First-principles data

* calcium niobium fluoride CaNbF6 [R-3m]: PET-OMat corrected by r2SCAN, by classical dynamics average linear CTE (300–800 K) -1.8 ×10⁻⁶ K⁻¹
* scandium chromium fluoride ScCrF6 [Fm-3m]: PET-OMat corrected by r2SCAN, by classical dynamics average linear CTE (300–800 K) 23.1 ×10⁻⁶ K⁻¹